RPBE on rescaled r2SCAN geometries predicts that (111) cleavage through a layer of substitutional Nb on Co sites in CoSi2 (Fm-3m) (CaF2-type structure, Nb areal density 2.05 nm⁻² or 1 per 4 in-plane primitive cells, neutral supercell, cut between layers spaced 1.53 Å, Si outermost on both faces) (remark: not checked against measurements) has a change in the relaxed work of separation per Nb atom (its segregation energy from the crystal to the new surface, negative if it embrittles) of -1.00 eV, a relative change in the relaxed work of separation (from the pure crystal's) of -12.1 % and a relaxed work of separation (both faces together) of 2.31 J/m².